{"formula": "ordered Ge0.5Si0.5O2", "sg": "Cmmm, orthorhombic", "case": "ε_biax = +1% in the (100) plane, all other strains zero", "xc": "GLLB-SC", "calculated E_g [eV]": 4.56}